DFT results

Formula, Space group, Case, Method, Remark, Result
Cu, No. 225, "Ru_Cu-H_i pair, periodic simulation cell of 108 sites", RPBE on rescaled r²SCAN geometries, not checked against measurements, binding energy E_b in the most energetically favorable arrangement identified (positive values indicate attraction) 0.349 eV
Al, No. 225, "Ti_Al-B_i pair, 108-site supercell, pair separation 4.46 Å, 1 common host neighbor, B coordinated by 6 Al", PBEsol on rescaled r²SCAN geometries, "not checked against measurements; takes r2SCAN's k-mesh correction, which is too large for this functional; the interaction reaches far, so further shells and periodic images may matter; may not be converged with the k-mesh", binding energy of the complex (positive if association is favoured) 0.067 eV
single Co atom on freestanding GaSe monolayer with one Se vacancy in the top Se layer, -, -, rev-vdW-DF2 on r²SCAN+rVV10 geometries, the same calculation in r2SCAN+rVV10 missed its lab check, "−ΔE_ads at the most stable site, relative to the free atom 5.21 eV; energy at the penetration transition state, referenced to the free atom -2.59 eV; energy at the global minimum site vs. adatom on the pristine sheet -2.89 eV; energy at the through-sheet saddle point with respect to an adatom on the defect-free sheet -0.27 eV"
one Mo atom on free-standing monolayer 1H-MoSe2 with a vacancy of one Mo and all its six Se neighbours, -, -, rev-vdW-DF2 on r²SCAN+rVV10 geometries, the same calculation in r2SCAN+rVV10 missed its lab check; the empty opening is metastable, "−ΔE_ads at the most stable site, relative to the free atom 7.46 eV; energy at the penetration transition state, referenced to the free atom -6.79 eV; energy at the global minimum site vs. adatom on the pristine sheet -6.35 eV; energy at the through-sheet saddle point with respect to an adatom on the defect-free sheet -5.68 eV"
Ir, Fm-3m, "C-N pair (interstitial C and interstitial N), 108-site supercell, 4.19 Å apart, sharing no host neighbours, C beside 6 Ir, N beside 4 Ir", DFT (r2SCAN), not checked against measurements; may not be converged with the cell's size, binding energy of the complex (positive if association is favoured) 0.053 eV
single Ca atom on freestanding pristine monolayer 1H-WSe2, -, -, HSE06+rVV10 on r²SCAN+rVV10 geometries, the same calculation in r2SCAN+rVV10 missed its lab check, "−ΔE_ads at the most stable site, relative to the free atom 0.75 eV; energy at the penetration transition state, referenced to the free atom 3.62 eV"
single Nb atom on free-standing ML 1H-WS2 with a pair of nearest-neighbour vacant S columns, -, -, rev-vdW-DF2 on r²SCAN+rVV10 geometries, the same calculation in r2SCAN+rVV10 missed its lab check, "−ΔE_ads at the most stable site, relative to the free atom 6.24 eV; energy at the penetration transition state, referenced to the free atom -3.53 eV; energy at the global minimum site vs. adatom on the pristine sheet -3.82 eV; energy at the through-sheet saddle point with respect to an adatom on the defect-free sheet -1.11 eV"
one P atom on free-standing monolayer h-BN with a divacancy, -, -, r²SCAN+rVV10, barely checked against measurements, E(host) + E(free atom) − E(host + atom) at the lowest-energy site 7.43 eV; energy relative to an adatom on the pristine sheet (at its deepest site) -7.30 eV
one calcium atom on free-standing monolayer 1H-MoS2 with oxygen in place of one sulfur of the upper face, -, -, RPBE on r²SCAN+rVV10 geometries, the same calculation in r2SCAN+rVV10 missed its lab check; may not be converged, "−ΔE_ads at the most stable site, relative to the free atom 1.34 eV; energy at the penetration transition state, referenced to the free atom 5.01 eV; energy at the global minimum site vs. adatom on the pristine sheet -0.59 eV; energy at the through-sheet saddle point with respect to an adatom on the defect-free sheet 5.76 eV"
"Bi single atom + V_Se(top) + V_Se(bottom), nearest pair, in free-standing 1T-PtSe2 monolayer", -, -, RPBE on r²SCAN+rVV10 geometries, the same calculation in r2SCAN+rVV10 missed its lab check; may not be converged, "−ΔE_ads at the most stable site, relative to the free atom 2.82 eV; energy at the penetration transition state, referenced to the free atom -1.07 eV; energy at the global minimum site vs. adatom on the pristine sheet -2.61 eV; energy at the through-sheet saddle point with respect to an adatom on the defect-free sheet -0.86 eV"
one S atom on free-standing pristine monolayer 1H-WS2, -, -, r²SCAN+rVV10, barely checked against measurements, E(host) + E(free atom) − E(host + atom) at the lowest-energy site 1.84 eV
"one K atom on free-standing monolayer 1T-HfS2 with two S vacancies, one in each face and as close as they can be", -, -, RPBE on r²SCAN+rVV10 geometries, the same calculation in r2SCAN+rVV10 missed its lab check, "−ΔE_ads at the most stable site, relative to the free atom 2.09 eV; energy at the penetration transition state, referenced to the free atom 0.77 eV; energy at the global minimum site vs. adatom on the pristine sheet 0.24 eV; energy at the through-sheet saddle point with respect to an adatom on the defect-free sheet 3.10 eV"
one tin atom on free-standing monolayer 1H-MoS2 with a vacancy of one molybdenum and all its six sulfur neighbours, -, -, r²SCAN+rVV10, this method missed its lab check; the empty opening is metastable, "−ΔE_ads at the most stable site, relative to the free atom 7.54 eV; formation energy at the most stable site, referenced to bulk Sn -4.15 eV; energy at the global minimum site vs. adatom on the pristine sheet -6.35 eV"
"one Na adatom on free-standing graphene with a H-saturated four-atom hole (one C and its three neighbours removed), one H per each of 6 edge atoms", -, -, RPBE on r²SCAN+rVV10 geometries, the same calculation in r2SCAN+rVV10 missed its lab check, "−ΔE_ads at the most stable site, relative to the free atom 1.05 eV; energy at the penetration transition state, referenced to the free atom -0.39 eV; energy at the global minimum site vs. adatom on the pristine sheet -0.61 eV; energy at the through-sheet saddle point with respect to an adatom on the defect-free sheet 0.05 eV"